DFT results

* CaMgBi (space group I4/mmm): r2SCAN+rVV10 shear modulus of elasticity 28.9 GPa, Young's modulus of elasticity 70.7 GPa, ν 0.22, mass per unit volume 5.43 g/cm3, bulk modulus under hydrostatic loading 42.7 GPa, elastic anisotropy index Aᵁ 0.41